Simulation summary

wurtzite AlN (P63mc), S on N's site next to Ti on Al's site, charge +1, spin 1/2, about Cs symmetry
functional: DD-PBE0 on HSE06 geometries
combined contribution of all aluminum atoms to the net spin magnetisation: 0.06 electrons
combined contribution of all nitrogen atoms to the net spin magnetisation: 0.08 electrons
combined contribution of all sulfur atoms to the net spin magnetisation: 0.02 electrons
combined contribution of all titanium atoms to the net spin magnetisation: 0.83 electrons